First-principles data

HgReO3 [P-1] | r²SCAN+rVV10 | net spin moment: 0.00 μ_B/atom